Computed values

1. Mn3H13P7O17 [No. 1]: r2SCAN+U+rVV10 shear modulus G 7 GPa, tensile modulus 18 GPa
2. Ca6Au5Sb [No. 71]: DFT-r2SCAN shear modulus G 25 GPa, tensile modulus 64 GPa